Q: What does SCAN give for C5H9NSe3S in P1 (remark: doubtful)?
A: The hole eff. mass (directional harmonic avg.) is 6.835 m₀.